rev-vdW-DF2//r2SCAN+rVV10 run on bare W(110) surface, reaction [C2H3O2]* + Mo(MeCp)(CO)2(NO) → [C2H3O2]Mo(MeCp)(CO)(NO)* + CO (Mo(MeCp)(CO)2(NO) = dicarbonyl(methylcyclopentadienyl)(nitrosyl)molybdenum) at a full inhibitor layer of acetic acid (bound by AcOH → C2H3O2* + ½ H2; 7.4 per nm²), surface cell area 1.48 nm² (remark: not checked against measurements; an unconfirmed saddle) finished: transition-state energy referenced to the reactants at infinite separation = 1.38 eV, E_TS − E_IS, with the adsorbed state as initial state (IS) = 1.81 eV
ωB97M-V//r2SCAN+rVV10 run on amorphous SiO2 surface bearing 4.1 OH groups per nm², reaction Mo(CO)6 → Mo(CO)5* + CO at a full inhibitor layer of benzotriazole (bound by benzotriazole + OH* → C6H4N3* + H2O; 2.1 per nm²), surface cell area 1.45 nm² (remark: not checked against measurements; one patch of a glass that a learned potential made; the slab has a lower form) finished: transition-state energy referenced to the reactants at infinite separation = 0.56 eV, E_TS − E_IS, with the adsorbed state as initial state (IS) = 1.34 eV, E_TS(inhibited) − E_TS(uninhibited), each at its best site = 0.35 eV, adsorbed-product state energy with respect to the isolated reactants = 0.08 eV, overall reaction energy, separated reactants to separated products = 0.31 eV
optB88-vdW//r2SCAN+rVV10 run on amorphous Al2O3 surface bearing 7.2 OH groups per nm², reaction [C6H5O]* + MoO2Cl2 → Cl* + [C6H5O]MoO2Cl at a full inhibitor layer of phenol (bound by phenol + OH* → C6H5O* + H2O; 3.6 per nm²), surface cell area 1.11 nm² (remark: not checked against measurements; from a constrained structure, not a true saddle; one patch of a glass that a learned potential made; the products lie above the transition state; the slab has a lower form) finished: transition-state energy referenced to the reactants at infinite separation = 0.07 eV
HSE06-D3(BJ)//r2SCAN+rVV10 run on a-Si3N4 slab terminated by NH2 (4.3 nm⁻²) and NH (4.3 nm⁻²), reaction [C3H4F3S]* + MoCl5 → Cl* + [C3H4F3S]MoCl4 at a full inhibitor layer of CF3C2H4SH (bound by CF3C2H4SH + NH2* → C3H4SF3* + NH3; 3.4 per nm²), surface cell area 1.16 nm² (remark: not checked against measurements; an unconfirmed saddle; its edge-sharing tetrahedra may be unusually reactive; one patch of a glass that a learned potential made; the slab has a lower form) finished: transition-state energy referenced to the reactants at infinite separation = 0.75 eV, E_TS − E_IS, with the adsorbed state as initial state (IS) = 1.35 eV
r2SCAN+rVV10 run on bare Ru(0001), reaction HfCp(NMe2)3 → Hf(C5H5)(NMe2)2* + NMe2* (HfCp(NMe2)3 = (cyclopentadienyl)tris(dimethylamido)hafnium) at a full inhibitor layer of 3-hexyne (bound by hexyne → C6H9* + ½ H2; 3.2 per nm²), 1.57 nm² cell (remark: not checked against measurements; from a constrained structure, not a true saddle; the inhibitors move aside, over an unknown barrier) finished: transition-state energy referenced to the reactants at infinite separation = 2.76 eV, E_TS − E_IS, with the adsorbed state as initial state (IS) = 3.62 eV, E_TS(inhibited) − E_TS(uninhibited), each at its best site = 5.25 eV
optB88-vdW//r2SCAN+rVV10 run on amorphous HfO2 surface bearing 6.7 OH groups per nm², reaction Hf(NMe2)4 → HfC8H24N4(H)* (in which the surface's O-H bond parts, with what it took from the surface in brackets; Hf(NMe2)4 = tetrakis(dimethylamido)hafnium) at a full inhibitor layer of ethanethiol (bound by EtSH + OH* → C2H5S* + H2O; 3.3 per nm²), surface cell area 1.19 nm² (remark: not checked against measurements; an unconfirmed saddle; one patch of a glass that a learned potential made) finished: transition-state energy referenced to the reactants at infinite separation = -0.84 eV, E_TS − E_IS, with the adsorbed state as initial state (IS) = 0.17 eV, E_TS(inhibited) − E_TS(uninhibited), each at its best site = 1.44 eV
rev-vdW-DF2//r2SCAN+rVV10 run on bare (100) face of TiN, reaction MoCp2H2 → MoH2(C5H5)* + C5H5* (MoCp2H2 = bis(cyclopentadienyl)dihydridomolybdenum) at a full inhibitor layer of butanethiol (bound by BuSH → C4H9S* + ½ H2; 5.6 per nm²), surface cell area 1.78 nm² (remark: not checked against measurements; from a constrained structure, not a true saddle; the inhibitors move aside, over an unknown barrier; the reference layer relaxed to a lower form) finished: transition-state energy referenced to the reactants at infinite separation = 7.72 eV, E_TS − E_IS, with the adsorbed state as initial state (IS) = 8.07 eV, E_TS(inhibited) − E_TS(uninhibited), each at its best site = 9.40 eV
r2SCAN+rVV10 run on a-SiN:H ([H] = 20 at.%, cell composition Si44N62H26), reaction Si-H + H2S → Si-SH + H2 of one molecule with one Si-H bond, lowest located in a site search for this bond type (remark: barely checked against measurements; the glass is a bond-switching model; probably about 0.2 eV too low, to judge by coupled cluster on molecules) finished: saddle-point energy (isolated molecule + pristine glass taken as zero) = 1.05 eV